When the gas-phase dissociative ionization e⁻ + RhCp(C2H4)(CO) → Rh(C2H4)(CO) + Cp⁺ + 2 e⁻ is calculated with ωB97M-V//ωB97X-D3(BJ) (remark: not checked against measurements), the reaction threshold energy from thermochemistry at 0 K is 11.83 eV.

We ran PBE0-D3(BJ)//ωB97X-D3(BJ) on the gas-phase ion-pair formation e⁻ + SnCpMe3 → SnMe3⁺ + Cp⁻ + e⁻ (remark: not checked against measurements) and found that its reaction threshold energy from thermochemistry at 0 K is 6.96 eV.

We ran r²SCAN-D4//ωB97X-D3(BJ) on H⁺ fragment ion production via e⁻ + HN3 → NNN + H⁺ + 2e⁻ in the gas phase (parent molecule: hydrazoic acid) and found that its reaction threshold energy from thermochemistry at 0 K is 17.24 eV.

When the gas-phase dissociative ionization e⁻ + HNiPr2 → (CH3)2CHNHCH(CH2)CH3⁺ (rearranged) + H + 2 e⁻ (parent molecule: diisopropylamine) is calculated with PBE0-D3(BJ)//ωB97X-D3(BJ), the reaction threshold energy from thermochemistry at 0 K is 8.46 eV.